Q: What does PBEsol on HSE06 geometries give for F on C's site next to vanadium (V, which isn't a vacancy) on Si's site in 4H-SiC (P63mc) (4H polytype, charge -1, spin 3/2, on the hexagonal site of Si and the quasi-cubic site of C, about Cs symmetry, nucleus: V with 1 F at 1.97 Å and 3 C at 2.04 to 2.13 Å, part of the defect and with the most spin) (remark: transition-metal guests' couplings missed their lab check; the orbital term is left out, and may be large)?
A: The ⁵¹V isotropic HFCC is -41.1 MHz and the b(⁵¹V) (A<sub>∥</sub> = a + 2b) is 34.3 MHz.